InGaZnO4 in a low-density amorphous state at 5.24 g/cm³, In atom (bonded to 5 O; 2.79 Å from the defect) at interstitial H (charge -1; as H on metal; nearest metals Zn at 1.8 Å, In at 1.9 Å, In at 2.8 Å, Ga at 2.8 Å and In at 3.1 Å) / r2SCAN meta-GGA (remark: such values missed their lab check, which had only other elements; a learned potential made the glass; usually not the lowest form at this charge) / ¹¹⁵In quadrupolar coupling constant C_Q 127 MHz / EFG asymmetry parameter η 0.81